Simulation summary

Tl2HfF6 (space group No. 15); DD-r2SCANH with spin-orbit coupling; offset of the lowest direct gap above the band gap computed with DD-r²SCANH: 0.17 eV
Lu2CdSnO6 (space group R3); DD-r2SCANH with spin-orbit coupling; offset of the lowest direct gap above the band gap computed with DD-r²SCANH: 0.04 eV
beta-NaFeO2-type MgSiN2; DD-r2SCANH; offset of the lowest direct gap above the band gap computed with DD-r²SCANH: 0.45 eV
Li3NbO4 (space group No. 31); DD-r2SCANH with spin-orbit coupling; offset of the lowest direct gap above the band gap computed with DD-r²SCANH: 0.19 eV
InVO4 (space group No. 63); DD-r2SCANH with spin-orbit coupling; offset of the lowest direct gap above the band gap computed with DD-r²SCANH: 0.00 eV
TlSe-type TlInS2 (space group No. 140); DD-r2SCANH with spin-orbit coupling; offset of the lowest direct gap above the band gap computed with DD-r²SCANH: 0.00 eV
K3AsS4 (space group No. 62); DD-r2SCANH with spin-orbit coupling; offset of the lowest direct gap above the band gap computed with DD-r²SCANH: 0.00 eV
SrPbHf2O6 (space group No. 146); DD-r2SCANH with spin-orbit coupling; offset of the lowest direct gap above the band gap computed with DD-r²SCANH: 0.11 eV
Rb2NaGaAs2 (space group Ibam); DD-r2SCANH with spin-orbit coupling; offset of the lowest direct gap above the band gap computed with DD-r²SCANH: 0.03 eV
BaAlO(BO3) (space group No. 19); DD-r2SCANH with spin-orbit coupling; offset of the lowest direct gap above the band gap computed with DD-r²SCANH: 0.02 eV
YNbO4 (space group P2/c); DD-r2SCANH with spin-orbit coupling; offset of the lowest direct gap above the band gap computed with DD-r²SCANH: 0.35 eV
LuSbO4 (space group No. 15); DD-r2SCANH with spin-orbit coupling; offset of the lowest direct gap above the band gap computed with DD-r²SCANH: 0.09 eV
monoclinic KClO3 (space group No. 11); DD-r2SCANH; offset of the lowest direct gap above the band gap computed with DD-r²SCANH: 0.01 eV
chalcopyrite MgSnP2; DD-r2SCANH with spin-orbit coupling; offset of the lowest direct gap above the band gap computed with DD-r²SCANH: 0.00 eV
Si2O3(OH)2·2H2O (space group No. 9); DD-r2SCANH; offset of the lowest direct gap above the band gap computed with DD-r²SCANH: 0.00 eV
cubic perovskite BaZrO3; DD-r2SCANH with spin-orbit coupling; offset of the lowest direct gap above the band gap computed with DD-r²SCANH: 0.22 eV
K2P4S11 (space group No. 1); DD-r2SCANH; offset of the lowest direct gap above the band gap computed with DD-r²SCANH: 0.10 eV
Rb2NiH6 (space group No. 225); DD-r2SCANH with spin-orbit coupling; offset of the lowest direct gap above the band gap computed with DD-r²SCANH: 0.00 eV
Li2C2O4 (space group C2/m); DD-r2SCANH; offset of the lowest direct gap above the band gap computed with DD-r²SCANH: 0.39 eV
PTeO4F (space group No. 85); DD-r2SCANH with spin-orbit coupling; offset of the lowest direct gap above the band gap computed with DD-r²SCANH: 0.04 eV
Cs2Mg(TeO3)2 (space group No. 5); DD-r2SCANH with spin-orbit coupling; offset of the lowest direct gap above the band gap computed with DD-r²SCANH: 0.08 eV